First-principles data

With TASK, we obtain for an O vacancy near the interface of an amorphous Al₂O₃ layer on a MoS₂ monolayer (at a depth of 4.8 Å in amorphous Al₂O₃ from interface 2, 3-fold coordinated by Al) (remark: one site in one model; shallow levels aren't counted; a lower structure may be missing) a stable charge across the gap of monolayer MoS2 of 2 e.